DFT results

| compound | symmetry | method | average volume per atom [Å³ per atom] |
|---|---|---|---|
| Ca2NiO3Cl | P4/nmm, tetragonal | r²SCAN+U+rVV10 | 13.6 |